Calculated properties

We ran r²SCAN+rVV10 on polar orthorhombic Hf₀.₅Zr₀.₅O₂ (space group 29) with cation-site Be at 3.12% and compensating O vacancies on 1.56% of the O sublattice (Zr₁₆Hf₁₅BeO₆₃ SQS supercell, one configuration, matched to the polar phase's (111) plane at 0% biaxial strain, own lowest-energy orientation) and found that its average effective coordination number of Be is 3.0, its mean bond length around Be is 1.565 Å, its average effective coordination number of Hf is 6.7, its mean bond length around Hf is 2.128 Å, its average effective coordination number of Zr is 6.6 and its mean bond length around Zr is 2.142 Å.

When gaseous FeOF (name: fluorooxoiron) is calculated with binary-encounter-Bethe (BEB) theory on Hartree-Fock orbitals with an ωB97M-V threshold (remark: not checked against measurements; its ionization threshold is unsure; a ground state's spin is unsure), the total electron-impact ionization cross section at 12 eV is 0.109 Å², the total electron-impact ionization cross section at 15 eV is 0.599 Å², the total electron-impact ionization cross section at 20 eV is 1.54 Å², the total electron-impact ionization cross section at 30 eV is 3.13 Å², the total electron-impact ionization cross section at 50 eV is 4.76 Å² and the total electron-impact ionization cross section at 70 eV is 5.38 Å².

We ran RPBE//rev-vdW-DF2 on the reaction CCHCHC(O)CCHCHC* → CCHCHCO* + CCHCHC* on Pt(111) and found that its activation energy (E_a) relative to the adsorbed reactant state is 0.96 eV.

When initially bare Ag(111), after adsorbing 6.9 O per nm² (0.86 nm² cell) is calculated with r²SCAN+rVV10 (remark: a rebuilt layer, which a real surface needn't reach), the mean Bader atomic charge q_B of added O bonded to 4 neighboring Ag, one or more of them over 0.6 Å higher than the O is -0.99 e and the mean bond length d_O–Ag of an added O atom bound to 4 Ag with at least one of them over 0.6 Å higher than itself is 2.166 Å.

We ran rev-vdW-DF2//r²SCAN+rVV10 on the reaction O-Sn(NMe2)3* + O3 → O-Sn(NMe2)2(NMeCH2-OOOH)* (oxidant's insertion; following O-H* + Sn(NMe2)4 → O-Sn(NMe2)3* + HNMe2; the grafted Sn is bonded to one O and one OH of the surface) on hydroxylated rutile SnO₂(110) with 4.7 on-top OH and 4.7 bridging OH per square nanometre (1.29 nm² simulation cell) (remark: not checked against measurements; an electron probably moves on adsorption; its electronic state is in doubt; sensitive to the slab's thickness; the starting surface has a lower form; the surface has already gained unpaired spins) and found that its reactant adsorption energy (negative if bound) is -0.81 eV.

When the reaction ZnEt2 → ZnEt* + Et* (dissociative adsorption) on bare monoclinic HfO2(-111) (1.31 nm² cell) is calculated with HSE06-D3(BJ)//r²SCAN+rVV10, the computed HOMO–LUMO gap of the thin slab before reaction (including surface states) is 5.61 eV, the slab HOMO energy vs. vacuum before reaction is -7.55 eV, the vacuum-referenced LUMO level of the slab prior to the reaction is -1.94 eV, the computed band gap of the thin slab at the transition state (surface states included) is 4.24 eV and the computed final-state thin-slab band gap (products adsorbed, surface states included) is 4.12 eV.

When gaseous Mo(acac)3⁺ (triplet, cation of: tris(acetylacetonato)molybdenum) is calculated with r²SCAN-D4//ωB97X-D3(BJ) (remark: the singlet is spin-contaminated, so the true gap is probably about twice this), the singlet energy relative to the triplet (without ZPE) is 0.27 eV.

We ran optB88-vdW//rev-vdW-DF2 on the reaction AlCl* → Al* + Cl* on Al/Rh-terminated RhAl(110) precovered with 5.9 Cl per nm² (periodic surface cell of 1.01 square nanometres) (remark: the same calculation in rev-vdW-DF2 missed its lab check on clean surfaces' barriers; any barrier to entering the layer is left out; only an estimate, as no saddle converged) and found that its transition-state level on the energy profile, with the gas-phase reactant as zero is -1.02 eV.

We ran LAK on r²SCAN geometries on an In atom (bonded to 5 O and 1 H; to 6 O without the defect; 1.91 Å from the defect) at an O vacancy holding one H (charge -1; as H on metal; the missing O was bonded to 3 In; nearest metals In at 1.8 Å, In at 2.0 Å, In at 3.0 Å, In at 3.5 Å and Zn at 3.5 Å) in amorphous In-Zn oxide (In:Zn = 2:1) (remark: such values missed their lab check, which had only other elements; a learned potential made the glass; it may ionize in a larger cell; metals trap two of the electrons, and in HSE06 such forms are almost never as stable as charge +1; includes a lasting rearrangement of the glass) and found that its ¹¹⁵In NQCC (C_Q) is -142 MHz.

When an O atom (bonded to 2 In and 1 Ga; 3.09 Å from the defect) at an O vacancy (charge 0; the missing O was bonded to 2 In and 2 Zn; nearest metals Zn at 1.6 Å, Zn at 1.7 Å, In at 2.0 Å, In at 2.3 Å and Ga at 3.3 Å) in a-InGaZnO (In:Ga:Zn = 5:1:3) is calculated with LAK on r²SCAN geometries (remark: such values missed their lab check; a learned potential made the glass; the structure isn't a minimum in HSE06), the C_Q (e²qQ/h) of ¹⁷O is 2.60 MHz.

When the gas-phase protolysis WH2Cp2 + PH3 → WH2(PH2)Cp + CpH is calculated with ωB97X-D3(BJ), the change in entropy from reactants to products at 298 K and 1 bar is 49.9 J/(mol K) and the zero-point energy difference (products minus reactants) is -2.8 kJ/mol.

When a substitutional sulfur impurity at the nitrogen site paired with a substitutional boron impurity at the aluminum site in wurtzite aluminium nitride (No. 186) (charge 0, spin 1/2, about Cs symmetry, nucleus: Al with 4 N at 1.87 to 1.93 Å, 3.09 Å from the atom with the most spin, mean of 2 alike) is calculated with DFT-HSE06 (remark: this charge is never the stable one; the isotropic part lacks core polarization), the ²⁷Al Fermi contact coupling A_iso is 16.3 MHz and the axial part b of the aluminum-27 hyperfine interaction (A∥ = A_iso + 2b) is 1.25 MHz.

We ran PBEsol on rescaled r²SCAN geometries on cleavage fracture on a (111) plane decorated with Ca_Rh substitutional defects in elemental rhodium (No. 225) (4.0 Ca atoms/nm² (1 per 4 primitive surface cells), charge-neutral supercell, cleaved between atomic layers 2.19 Å apart) (remark: not checked against measurements; may be of another magnetic state) and found that its Griffith work of fracture after relaxation (both fracture surfaces together) is 3.61 J/m^2.

When a Si atom (bonded to 2 Si at 2.33 to 2.35 Å and 2 Ge at 2.39 to 2.42 Å; 3.9 Å from the defect's centre; 4.8 Å into the Si0.5Ge0.5 from the interface) at a Si vacancy (charge 0; 7.7 Å into the Si0.5Ge0.5 from the interface) in a stack of pseudomorphic Si₀.₅Ge₀.₅/Si(001) is calculated with PBEsol ΔSCF on HSE06 geometries (remark: atoms' shifts narrowly missed their lab check; one small model of the interface; the frozen core made Si's shifts 12% too large in test molecules), the XPS binding-energy shift of Si 2p from the same atom's defect-free value is -0.17 eV, the initial-state Si 2p binding energy shift relative to the same atom in the defect-free structure is -0.09 eV and the screening part of the defect-induced Si 2p core-level shift (same atom, with vs. without the defect) is -0.08 eV.

When the aqueous cleavage of the Nb-N bond of NbO(OH)2-NHNbO(OH)2 (a cluster model of the oxidised surface of a nitride of Nb) by HF2⁻ (3 further explicit waters, etchant at 1 mol/L, a path on which the metal first binds the new group) is calculated with ωB97M-V/SMD//B3LYP-D4 (remark: this method missed its lab check; the vibrations don't confirm a saddle; includes the metal's uptake of water; the metal may hold too few waters; forms with a further bridge, which can be much lower, were left out), the electronic energy of the third transition state (Nb–N bond breaking) with respect to the separated reactants is -188.1 kJ/mol.

We ran DFT-PBEsol on interfacial F in the Cu(111)/N-TaN(0001) coincidence interface (N-terminated TaN, WC structure type) (one solute per 0.66 nm² of interface, lattice-matched at 4:3 surface cells with a 30° twist, mismatch strain of -0.6% and -0.6% taken up by TaN) (remark: the same calculation in r2SCAN missed its lab check; an idealized interface, with no sites tried inside the TaN; the fracture surfaces are metastable) and found that its Rice-Wang embrittlement energy per solute atom, signed negative for embrittlers and positive for cohesion enhancers, solute ending up on the Cu fracture surface is -1.86 eV.